First-principles data

We ran r2SCANh on Ba<sub>3</sub>Ti<sub>2</sub>O<sub>7</sub> (space group I4/mmm, No. 139) and found that its enthalpy of formation is -3.35 eV per atom.